Simulation summary

| Formula | Symmetry | Theory | Result | lab value |
|---|---|---|---|---|
| MgFe2O4 | Imma | r2SCAN+U | volumetric mass density 4.52 g/cc; energy relative to the most stable decomposition products -20 meV per atom | MgFe2O4 (spinel, Fd-3m): density = 4.51 g/cm³ (calculated from cell) |
| L12 Pd3Fe | - | r2SCAN | volumetric mass density 10.83 g/cc; energy relative to the most stable decomposition products 1 meV per atom; cohesive energy 4.40 eV per atom; DOS at E_F 0.46 per eV per atom | - |
| lithium chromium vanadium chloride (LiCrVCl6) | P-31c, trigonal | PBE | volumetric mass density 2.98 g/cc; energy relative to the most stable decomposition products 80 meV per atom; cohesive energy 3.46 eV per atom | - |
| iron oxide (Fe3O4) | Imma, orthorhombic | r2SCAN+U | volumetric mass density 5.11 g/cc | Fe3O4 (inverse spinel, Fd-3m): density = 5.2 g/cm³ |
| FeBe3 intermetallic | P63/mmc, hexagonal | r2SCAN | volumetric mass density 4.02 g/cc; cohesive energy 4.11 eV per atom; DOS at E_F 0.204 per eV per atom | - |
| Fe3Ni6Ge3O16 | C2, monoclinic | r2SCAN | volumetric mass density 5.85 g/cc; energy relative to the most stable decomposition products 15 meV per atom; cohesive energy 5.06 eV per atom | - |
| FeMoF6 | P4/m | r2SCAN+U | volumetric mass density 3.66 g/cc; energy relative to the most stable decomposition products 28 meV per atom | - |
| 4H-BaMnO3 | P63/mmc | r2SCAN+U | volumetric mass density 6.26 g/cc; energy relative to the most stable decomposition products 11 meV per atom | BaMnO3 (β, hexagonal, P63/mmc): density = 6.07 g/cm³ (pycnometry) |
| europium gold silicide (EuAu2Si2) | I4/mmm, tetragonal | r2SCAN | volumetric mass density 10.40 g/cc; energy relative to the most stable decomposition products -49 meV per atom; cohesive energy 4.26 eV per atom; DOS at E_F 0.50 per eV per atom | - |
| tantalum rhenium boride (TaRe6B3) | P63mc, hexagonal | r2SCAN | volumetric mass density 18.11 g/cc; energy relative to the most stable decomposition products 41 meV per atom; cohesive energy 7.51 eV per atom; DOS at E_F 0.46 per eV per atom | - |
| cadmium manganese chloride (CdMn2Cl6) | Pnnm, orthorhombic | r2SCAN+U | volumetric mass density 3.42 g/cc; energy relative to the most stable decomposition products 19 meV per atom | - |
| TiAs2Se2S3 | C2, monoclinic | vdW-DF-cx | volumetric mass density 4.26 g/cc; energy relative to the most stable decomposition products 90 meV per atom | - |
| magnesium cadmium iron oxide (MgCd2Fe3O8) | C2/m, monoclinic | r2SCAN+U | volumetric mass density 5.48 g/cc; energy relative to the most stable decomposition products 41 meV per atom | - |
| RaMg2FeH8 | P-3m1 | r2SCAN | volumetric mass density 4.38 g/cc; energy relative to the most stable decomposition products -25 meV per atom; cohesive energy 2.76 eV per atom | - |
| cesium lead nickel fluoride (Cs2PbNiF6) | Fm-3m, cubic | r2SCAN+U | volumetric mass density 5.97 g/cc; energy relative to the most stable decomposition products 1 meV per atom | - |
| Pb2AgSbTe4 | Cmmm, orthorhombic | PBE | volumetric mass density 7.42 g/cc; energy relative to the most stable decomposition products 51 meV per atom; cohesive energy 2.80 eV per atom; DOS at E_F 0.04 per eV per atom | - |
| LaBC5 | C2221, orthorhombic | r2SCAN | volumetric mass density 4.29 g/cc; energy relative to the most stable decomposition products -18 meV per atom; cohesive energy 7.16 eV per atom; DOS at E_F 0.23 per eV per atom | - |
| cubic double perovskite AuBiCs2Br6 | - | r2SCAN | volumetric mass density 5.27 g/cc; energy relative to the most stable decomposition products 74 meV per atom; cohesive energy 2.69 eV per atom | - |
| nickel tin phosphide (Ni2SnP) | Pnma, orthorhombic | r2SCAN | volumetric mass density 7.65 g/cc; energy relative to the most stable decomposition products -2 meV per atom; cohesive energy 4.38 eV per atom; DOS at E_F 0.30 per eV per atom | - |
| Fe3GeH | Pm-3m | r2SCAN | volumetric mass density 7.79 g/cc; energy relative to the most stable decomposition products 63 meV per atom; cohesive energy 4.04 eV per atom; DOS at E_F 0.48 per eV per atom | - |
| hafnium osmium antimonide (Hf4Os7Sb6) | Im-3m, cubic | PBE | volumetric mass density 14.64 g/cc; energy relative to the most stable decomposition products 260 meV per atom; cohesive energy 5.97 eV per atom; DOS at E_F 0.52 per eV per atom | - |
| Ni3O3F | R-3m | r2SCAN+U | volumetric mass density 5.52 g/cc; DOS at E_F 0.28 per eV per atom | - |
| La3CaCI3 | P-31m, trigonal | r2SCAN+rVV10 | volumetric mass density 5.61 g/cc; cohesive energy 4.46 eV per atom; DOS at E_F 0.432 per eV per atom | - |
| BaLiPO4 | Cc, monoclinic | PBE | volumetric mass density 3.93 g/cc; energy relative to the most stable decomposition products -7 meV per atom; cohesive energy 5.48 eV per atom | - |